Calculated properties

Crystal & Symmetry & System & Method & Result \\
\hline
ClI & P2$_1$/c & - & vdW-DF & N(E) within ~0.2 eV of E$_F$ 0.682 states/eV per atom \\
Cr$_2$CoSe$_4$ & C2/m & (001)-plane biaxial strain: +1.5% & HSE06 & N(E) within ~0.2 eV of E$_F$ 0.208 states/eV per atom; spin polarization near E$_F$ 82.59 %; largest local spin magnetic moment μ$_{spin}$ 3.149 μB \\
NiAs-type NbS & - & -3% [1$\bar{1}$00] uniaxial strain & HLE17 & N(E) within ~0.2 eV of E$_F$ 0.741 states/eV per atom; Fermi-surface average of v$_F$ 4.858 10⁵ m/s \\
Cu$_7$Ag$_2$ & Immm & - & r2SCAN & N(E) within ~0.2 eV of E$_F$ 0.266 states/eV per atom; Hill shear modulus 35.24 GPa; Hill-averaged Young's modulus 97.45 GPa; Poisson's ratio from the Hill-averaged bulk and shear moduli 0.383; longitudinal wave speed c$_L$ in a polycrystal 4.418 km s⁻¹; shear sound speed (polycrystalline) 1.925 km s⁻¹ \\
TiPtNiGa & F-43m & - & HSE06 & N(E) within ~0.2 eV of E$_F$ 0.535 states/eV per atom; Fermi-surface average of v$_F$ 4.498 10⁵ m/s \\
BaGe$_2$ & P6/mmm & - & HSE06 & N(E) within ~0.2 eV of E$_F$ 0.472 states/eV per atom; elastic stiffness constant C$_{11}$ 41.30 GPa; elastic stiffness constant C$_{12}$ 65.85 GPa; elastic stiffness constant C$_{13}$ 20.24 GPa; elastic stiffness constant C$_{33}$ 70.65 GPa; elastic stiffness constant C$_{44}$ 32.07 GPa \\
TaNb6 & I4/mmm & +0.8% biaxial strain in the (001) plane & r2SCAN & N(E) within ~0.2 eV of E$_F$ 1.487 states/eV per atom; E$_{strained}$ − E$_{unstrained}$ 1.237 meV/atom; average in-plane stress (σ$_{xx}$ + σ$_{yy}$)/2 (tensile > 0) 1.638 GPa \\
RuSrBa$_2$O$_6$ & R$\bar{3}$ & - & TM & N(E) within ~0.2 eV of E$_F$ 0.534 states/eV per atom; spin polarization near E$_F$ 99.33 %; largest local spin magnetic moment μ$_{spin}$ 1.308 μB \\
Ti$_3$Si$_5$Ge & C2 & -0.75% [100] uniaxial strain & PBEsol & N(E) within ~0.2 eV of E$_F$ 0.418 states/eV per atom; E$_{strained}$ − E$_{unstrained}$ 0.763 meV/atom; σ (uniaxial, tension positive) -2.385 GPa \\
PbZn$_2$Te$_4$ & I$\bar{4}$2m & - & r2SCAN & N(E) within ~0.2 eV of E$_F$ 0.208 states/eV per atom \\
Ti2CoPd2Si4 & P-3m1 & - & MVS & N(E) within ~0.2 eV of E$_F$ 0.576 states/eV per atom \\
GaNb$_6$Ti & Amm2 & - & WC & N(E) within ~0.2 eV of E$_F$ 1.102 states/eV per atom \\